DFT results

Task: estimate the r2SCAN+rVV10 result for the CF$_{2}$ + bare rutile SnO$_{2}$(110) system (adsorbed as the whole molecule, 0.78 per square nanometre) (remark: electrons probably enter the slab's conduction band, so it's sensitive to the cell and method; a lower structure may have been missed; a bond of the surface opens).
Answer: length of the shortest adsorbate-to-surface C-O bond 1.32 Å and largest change in C–F bond distance upon adsorption 0.050 Å

Task: estimate the vdW-DF2 result for the enol form of acetylacetone adsorbed on the clean RuO$_{2}$(110) surface (adsorbed as the whole molecule, 0.85 per square nanometre) (remark: at best metastable, as a reacted form is lower in r2SCAN+rVV10).
Answer: length of the shortest adsorbate-to-surface C-O bond 1.37 Å